[r2SCAN+D4] Cd4ZnSeTe4 (space group Cm, monoclinic): directional harmonic mean hole mass ⟨1/m_h*⟩⁻¹ = 0.223 mₑ
[DFT (PBEsol)] Li4Ba2AsP3 (space group Amm2, orthorhombic): G_VRH = 40.69 GPa, polycrystalline Young's modulus (Hill) = 94.43 GPa, Γ-point frequency of the computational cell's topmost phonon branch = 407.4 1/cm, ΔH_mix relative to Li2BaAs2 (I4/mmm) and Li2BaP2 (I4/mmm) = 4.791 meV/atom, polycrystalline Poisson's ratio ν (Hill average) = 0.160, v_L (polycrystal) = 5.083 km s⁻¹
[PET-OMat-S (machine-learned potential)] VMo2C2 (space group R-3m, rhombohedral), (11-20) face, 10.3 Å thick film: E_surf = 2.79 J m-2
[mBEEF] Ta2WV3C6 (space group C2/m, monoclinic), Ta(V) (q = 0) center (site 2 of 2), calculated in a cell of 24 atoms: density of electronic states g(E) within roughly 0.4 eV on either side of the Fermi level = 0.408 states/eV per atom
[WC] Ta2W3Mo3 (space group Pmm2, orthorhombic), Nb(Mo) center (next to 4 Mo, 2 Ta and 2 W), site fraction 1/12 (remark: doubtful: it includes the strain energy of another functional's geometry): substitution energy E_sub = -0.09 eV
[DFT-LDA] KCdAs (space group P4/nmm, tetragonal), (100) face, 11.3 Å thick film (remark: doubtful: the gap is so narrow that the bands may be crossed or inverted): calculated minimum direct energy gap = 0.075 eV
[mTASK] InCl3, sheet: electron affinity = 3.05 eV
[r2SCAN meta-GGA] Sn2GeSi (space group P6_3mc, hexagonal), In(Sn) center (next to 1 Ge and 3 Sn), site fraction 1/16 (remark: doubtful): density of electronic states g(E) within roughly 0.4 eV on either side of the Fermi level = 0.170 states/eV per atom
[PBEsol+DMFT] CaNiAgGe (space group P4/nmm, tetragonal): max. long-lived d moment (PM state) = 0.074 Bohr magnetons, max. instantaneous d moment = 0.978 Bohr magnetons, quasiparticle mass renormalisation = 1.122
[DFT-LDA] TiNbMo4 (space group Cmmm, orthorhombic), (100) face, 8.9 Å thick film: calculated band gap E_g = 0.00 eV
[HISS+SOC] La3NOS2 (space group C2/m, monoclinic), (110) face, 7.8 Å thick film: calculated minimum direct energy gap = 3.228 eV
[WC] gallium niobate (space group Pnc2, orthorhombic), (010) face, 9.3 Å thick film: electron affinity = 5.26 eV
[r2SCAN meta-GGA] Zr2TiMo3N6 (space group P312, trigonal), O(N) center, site fraction 1/18 (remark: doubtful: the cells may differ in a second way, such as a distortion that only some of them made, so their differences needn't come from the stated change): density of electronic states g(E) within roughly 0.4 eV on either side of the Fermi level = 0.314 states/eV per atom
[PET-OMat-S (machine-learned potential)] Sn6GeSi5 (space group Pm, monoclinic), Sb(Sn) center (site 3 of 6), site fraction 1/12: substitution energy E_sub = 0.12 eV
[DFT (PBEsol)] Hf2Co3Ge (space group P6_3/mmc, hexagonal), (10-10) face, 4.3 Å thick film: E_surf = 2.65 J m-2
[r2SCAN+D3(BJ)-ATM] Y4N3 (space group R-3m, rhombohedral), (11-20) face, 5.2 Å thick film: work function Φ = 2.71 eV